DFT results

C12H18Cd3N12O2S4 [P-1]
functional: r²SCAN+rVV10 shifted to the HSE06 gap
principal refractive index at 589 nm (29° from b): 1.76
refractive index at 589 nm at 26° to the c axis: 1.80
refractive index at 589 nm for light polarized at 31° to a: 1.98

sodium lithium zinc oxide (NaLiZn3O4) [Cm]
functional: r²SCAN shifted to the HSE06 gap
refractive index at 589 nm at 4° to the c axis: 1.89
refractive index for 589 nm light polarised parallel to the b-axis: 1.89
refractive index n for 589 nm light polarised nearly normal to the b–c plane: 1.92

BaPtSeO6 [P312]
functional: r²SCAN shifted to the HSE06 gap
ordinary refractive index at 589 nm: 2.18
index of refraction along c at a wavelength of 589 nm: 1.98

C19H12BrN [P-1]
functional: r²SCAN+rVV10 shifted to the HSE06 gap
refractive index at 589 nm for light polarized at 23° to a: 1.71
refractive index at 589 nm at 34° to the c axis: 2.15
principal refractive index at 589 nm (53° from b): 2.36

bismuth titanium niobium oxide (BiTiNbO6) [P1]
functional: r²SCAN shifted to the HSE06 gap
principal refractive index at 589 nm (48° from b): 2.32
refractive index at 589 nm at 39° to the c axis: 2.34
refractive index at 589 nm for light polarized at 36° to a: 2.42

C14H28N4O18S2V2 [P-1]
functional: r²SCAN+rVV10 shifted to the HSE06 gap
refractive index at 589 nm at 40° to the c axis: 1.60
principal refractive index at 589 nm (12° from b): 1.66
refractive index at 589 nm for light polarized at 33° to a: 1.69

rubidium samarium dysprosium selenide (Rb3SmDy2Se6) [C2/m]
functional: r²SCAN+rVV10 shifted to the HSE06 gap
refractive index n for 589 nm light polarised normal to (001): 2.31
refractive index for 589 nm light polarised parallel to the b-axis: 2.47
real part of the refractive index for E ∥ a at 589 nm: 2.47

SrThP2S8 [P4_2/mbc]
functional: r²SCAN+rVV10 shifted to the HSE06 gap
ordinary refractive index at 589 nm: 2.35
index of refraction along c at a wavelength of 589 nm: 2.41

cesium gold telluride (CsAuTe3) [C2/c]
functional: r²SCAN+rVV10 shifted to the HSE06 gap
refractive index at 589 nm at 25° to the c axis: 3.71
refractive index for 589 nm light polarised parallel to the b-axis: 3.36
refractive index at 589 nm for light polarized at 12° to a: 3.46

C21H13CdNO4 [P-1]
functional: r²SCAN+rVV10 shifted to the HSE06 gap
refractive index at 589 nm for light polarized at 41° to a: 1.70
principal refractive index at 589 nm (27° from b): 1.89
refractive index at 589 nm for light polarized at 50° to a: 2.31

calcium hafnium oxide (CaHfO3) [R-3c]
functional: r²SCAN shifted to the HSE06 gap
ordinary refractive index at 589 nm: 2.00
index of refraction along c at a wavelength of 589 nm: 1.96

YPoI [Pmmn]
functional: r²SCAN shifted to the HSE06 gap + SOC
real part of the refractive index for E ∥ a at 589 nm: 3.47
refractive index for 589 nm light polarised parallel to the b-axis: 4.04
index of refraction along c at a wavelength of 589 nm: 2.86

Pb4Te3S [P4/mmm]
functional: r²SCAN+rVV10 shifted to the HSE06 gap
ordinary refractive index at 589 nm: 6.91
index of refraction along c at a wavelength of 589 nm: 6.93

GeIrTe [P2_1]
functional: r²SCAN shifted to the HSE06 gap
refractive index at 589 nm at 15° to the c axis: 4.87
refractive index for 589 nm light polarised parallel to the b-axis: 5.06
refractive index at 589 nm for light polarized at 39° to a: 5.08

Ba(ClO3)2·H2O [C2/c]
functional: r²SCAN shifted to the HSE06 gap
refractive index at 589 nm for light polarized at 19° to a: 1.62
refractive index for 589 nm light polarised parallel to the b-axis: 1.64
refractive index at 589 nm at 61° to the c axis: 1.72
experimental value: refractive index = 1.577 (monoclinic, anisotropic crystal)

potassium calcium molybdenum fluoride (KCaMoF6) [P-31c]
functional: r²SCAN+U shifted to the HSE06 gap
ordinary refractive index at 589 nm: 1.48
index of refraction along c at a wavelength of 589 nm: 1.45

calcium gallium iridium oxide (Ca2GaIrO6) [P2_1/c]
functional: r²SCAN shifted to the HSE06 gap
refractive index at 589 nm at 26° to the c axis: 0.93
refractive index at 589 nm for light polarized at 62° to a: 1.72
refractive index for 589 nm light polarised parallel to the b-axis: 2.16

barium palladium sulfide (BaPd2S3) [P4_12_12]
functional: r²SCAN shifted to the HSE06 gap
ordinary refractive index at 589 nm: 2.89
index of refraction along c at a wavelength of 589 nm: 3.64

C26H16CuN4O4 [P-1]
functional: r²SCAN+rVV10 shifted to the HSE06 gap
refractive index at 589 nm for light polarized at 38° to a: 1.67
principal refractive index at 589 nm (12° from b): 1.77
refractive index at 589 nm at 45° to the c axis: 2.03

francium magnesium hydride (Fr3Mg2H7) [I4/mmm]
functional: r²SCAN shifted to the HSE06 gap
ordinary refractive index at 589 nm: 2.00
index of refraction along c at a wavelength of 589 nm: 1.98

bismuth palladium oxide (Bi2Pd3O8) [C2/m]
functional: r²SCAN shifted to the HSE06 gap
refractive index for 589 nm light polarised parallel to the b-axis: 3.18
refractive index at 589 nm at 10° to the c axis: 3.26
refractive index n for 589 nm light polarised nearly normal to the b–c plane: 4.03

Cu2CdSiSe4 [Pmn21]
functional: r²SCAN shifted to the HSE06 gap
real part of the refractive index for E ∥ a at 589 nm: 2.86
refractive index for 589 nm light polarised parallel to the b-axis: 2.97
index of refraction along c at a wavelength of 589 nm: 3.00

BaIn2Te4 [P4/nbm]
functional: r²SCAN+rVV10 shifted to the HSE06 gap
ordinary refractive index at 589 nm: 3.08
index of refraction along c at a wavelength of 589 nm: 3.47

Rb2SbCl3F2 [P-1]
functional: r²SCAN+rVV10 shifted to the HSE06 gap
RI at 589 nm (close to the ab-plane normal): 1.80
refractive index at 589 nm for light polarized at 30° to a: 1.85
principal refractive index at 589 nm (59° from b): 1.89